Calculations on the reaction N-H* + AlMe2Cl → N-AlMe2* + HCl (first ligand exchange) on β-Si3N4(0001) with NH2 at 6.0 × 10¹⁴ cm⁻² and NH at 6.0 × 10¹⁴ cm⁻² (1.50 nm² cell) with r2SCAN+rVV10 yield a Δμz per cell (z outward, surface after the step minus surface before, any gaseous product removed) of -0.50 e Å.
With r2SCAN+rVV10, we obtain for the etch step (*Si)(*SiH)2SiH + H(g) → Si-H-Si, with the radical bridging the two atoms whose bond has parted (H• breaking the Si-Si chain bond) on H/Si(110) at a coverage of one H on every top-layer Si atom (1.25 nm² cell) an outward surface dipole change per cell from before to after the step, with any gas-phase product removed of 0.03 e Å.
Calculations on the etch step F2(g) → F (on a further Si) + F (on the site's own Si), with the surface's Ge-Si and Si-Ge parted (the first reaction of F2 near the Si-Si back bond of (*Ge)(*Si)SiF2; once the site has reacted with 1 F2) on F-covered Si0.5Ge0.5(100) surface (2×1, 1 F on each dimer atom) (at a site with one Si that starts bonded to F at 1.59, F at 1.59, Si at 2.34 and Ge at 2.38 Å, 1.22 nm² cell) with r2SCAN+rVV10 (remark: one random arrangement of the alloy) yield a μ⊥(products adsorbed) − μ⊥(initial surface) per cell, positive toward the vacuum of 0.14 e Å.
With r2SCAN+rVV10, we obtain for the etch step (*Ge)2(*GeBr)GeBr + H(g) → (*Ge)(*GeBr)GeHBr + *Ge• (H• breaking the Ge-Ge back bond) on Ge(100)-2×1 with the dangling bond of every dimer atom saturated by one Br (1.28 nm² cell) a μ⊥(products adsorbed) − μ⊥(initial surface) per cell, positive toward the vacuum of 0.02 e Å.
Calculations on the reaction O-H* + Ta(NtBu)(NEtMe)3 → O-Ta(NtBu)(NEtMe)2* + HNEtMe (first ligand exchange) on α-cristobalite SiO2(101) at a hydroxyl coverage of 4.9 nm⁻² (one OH per silanol Si) (1.63 nm² cell) with r2SCAN+rVV10 yield a Δμz per cell (z outward, surface after the step minus surface before, any gaseous product removed) of 0.57 e Å.